HSE06@PBE run on Ga3SeS2, nanosheet finished: CBM depth below vacuum = 3.4 eV
r2SCAN run on B1 LaTe, Br(Te), on 1 of 16 sublattice sites finished: substitution energy = 0.7 eV
PBEsol run on ordered MgS0.875Se0.125 [P3m1, no. 156], neutral V(Mg) (site 8 of 8), relative to the pure elements, supercell of 48 atoms finished: formation energy = 6.3 eV
LDA run on orthorhombic Ta3N5(001) slab, 10.2 Å thick film finished: calculated bandgap = 1.1 eV
PBEsol run on Ga2CO(11-20) slab [R3m, no. 160], 4.9 Å thick film (remark: doubtful) finished: work function = 5.0 eV
PBEsol run on ordered Al0.25Ga0.75As(010) slab [Cm, no. 8], 7.9 Å thick film finished: ionization energy = 5.2 eV
PBE run on KCoO2 [I-4], neutral O vacancy, 32-atom cell finished: average nearest-neighbor outward relaxation at the defect site = 0.321 Å, maximum displacement of a host atom from its unrelaxed position = 0.516 Å
PBE run on BaSrF2Cl2 [Imma] finished: calculated minimum direct band gap = 5.678 eV
PET-OMat-S (machine-learned potential) run on Al2CdS4 [I-4, no. 82], Mg(Al) (site 1 of 2), on 1 of 10 sublattice sites finished: substitution energy = 0.7 eV
PET-OMAD-S (machine-learned potential) run on ordered InAs0.25P0.25Sb0.5 [Pm, no. 6] finished: volume per atom = 31 Å^3/atom
PET-OMat-S (machine-learned potential) run on GaTa2C MAX phase(11-20) slab, 4.6 Å thick film finished: surface energy σ = 2.5 J/m²
r2SCAN+D3(BJ) run on hexagonal GaTe, nanosheet, thickness 1 layer finished: CBM depth below vacuum = 3.7 eV
vdW-DF2 run on ordered Hf0.5Ti0.5N [P3m1, no. 156], O(N) (site 4 of 6), 16.7% O doping finished: density of states within about 0.4 eV of the Fermi energy = 0.392 states/eV per atom
PBE run on ordered Cs0.5Rb0.5(110) slab [Pm-3m, no. 221], 16.3 Å thick film finished: mean nearest-neighbour (NN) spacing = 5.066 Å, slab thickness d between the centres of the outermost atoms = 12.61 Å, minimum atomic pair distance r_min = 5.061 Å
PET-OMat-S (machine-learned potential) run on Cd6S3TeSe2 [P31m] finished: bulk modulus B = 46 GPa
PBE+rVV10L run on WSnNb2S4Se4 [Pmm2, no. 25] finished: density of states within about 0.4 eV of the Fermi energy = 0.454 states/eV per atom